- monoclinic CaMn$_2$GeN$_4$ (P2$_1$/c): r²SCAN+U volume 11.8 Å^3/atom